{"formula": "barium magnesium beryllium fluoride BaMgBeF6", "sg": "F-43m", "xc": "DFT (r2SCAN)", "net magnetization [μB per atom]": 0.0}